Calculated properties

Calculations on H migration by the interstitial mechanism in TaSi2 (space group P6222) (at the highest saddle for diffusion in three dimensions, H next to 3 Si and 1 Ta) with r2SCAN yield a shortest H-Si interatomic distance of 1.71 angstrom, a shortest H-Ta interatomic distance of 1.81 angstrom, a d(H–nearest ideal Si site) of 1.55 angstrom and a jump length of H of 1.13 angstrom.